First-principles data

Crystal  Space group  Case  Method  Remark  Result  experimental value
WMoGe2Si2  Cmmm  Ga_Ge center, substituted fraction x = 1/12  SevenNet-0 (machine-learned potential)  -  substitutional energy -0.12 eV  -
Ag2Ni3Sn2  C2/m  (001) surface, 5.1 Å film  DFT (PBE)  -  specific surface energy 1.04 J m⁻²  -
Sc4Zr2TiO12  R-3  -  SevenNet-0+D3(BJ) (machine-learned potential)  -  ΔHf -3.44 eV atom⁻¹  -
orthorhombic zinc silicon nitride (1 0 0)  Pna21  t_film = 10.5 Å  PBE+D3(BJ)  doubtful: it includes the strain energy of another functional's geometry  specific surface energy 2.34 J m⁻²  -
Ba2SrSn3O9  P-3m1  N_O center (4-fold site), substituted fraction x = 1/18  r2SCAN meta-GGA  -  a 5.826 Å; c 7.151 Å; mean dopant-site bond length (CN = 2) 2.097 Å; volume change per atom 0.766 %  -
MgGaAlO4  Imma  V_O^{0} center (next to 1 Al, 2 Ga and 1 Mg), 28-atom supercell, referenced to the pure elements  PBE+D3(BJ)  doubtful: it includes the strain energy of another functional's geometry  defect formation energy 5.76 eV  -
HfZr2N3  Immm  -  DFT-LDA  doubtful: it includes the strain energy of another functional's geometry  ΔHf -2.19 eV atom⁻¹  -
luzonite-type In0.75Ga0.25As  P-43m  Ga_As^{0} center, 32-atom supercell, referenced to the pure elements  MACE-MPA-0 (machine-learned potential)  -  defect formation energy 1.03 eV  -
CsOs2O6  I41/amd  -  revTPSS  doubtful: the average over energy may be far from the value at the Fermi level itself, and can even change the other way  DOS near EF (about ±0.4 eV) 0.607 states/eV per atom  -
YRu3B2  P6/mmm  P_B center, 25% P-doped  r2SCAN meta-GGA  -  DOS near EF (about ±0.4 eV) 0.510 states/eV per atom  -
Mg2GeSiN4  Pc  -  DFT (PBEsol)  -  a 5.085 Å; b lattice parameter 5.387 Å; c 8.275 Å  -
zincblende cadmium selenide (1 1 0)  -  t_film = 6.6 Å  PBE+D3(BJ)  -  conduction band minimum below the vacuum level 4.20 eV  CdSe (wurtzite, P63mc): electron affinity 4.95 eV (300 K)